{"compound": "pristine Cu(111)", "system": "surface Cu atom (bonded to 9 Cu, and to N of the adsorbate; 0.1 Å above the adsorbate-free surface's top heavy atom) beside intact adsorbed 1,2,4-triazole, coverage 1.14 per nm²", "method": "r2SCAN+rVV10", "min. Cu-Cu bond distance [Å]": 2.55, "longest Cu-Cu bond distance [Å]": 2.59, "Cu–N bond length to the adsorbate [Å]": 2.01}